First-principles data

## orthorhombic Sc2S2BrCl (Pmm2, #25)
r²SCAN+rVV10 results
volume: 24.1 Å^3/atom

## trigonal Sr3Fe2RuO9 (P-3m1, #164)
r²SCAN results
volume: 11.8 Å^3/atom